Calculated properties

Pd₃AgCu₂ intermetallic (P3̄m1, trigonal), (101̄0) surface plane, 7.1 Å film / r2SCAN meta-GGA / N(E) within ~0.2 eV of E_F: 0.627 states/eV per atom
YHf₂Zr₃N₆ (yttrium hafnium zirconium nitride) (P1̄, triclinic), neutral nitrogen interstitial (Nᵢ), 36-atom cell, from the pure elements / GGA-PBEsol / E_f: 2.7 eV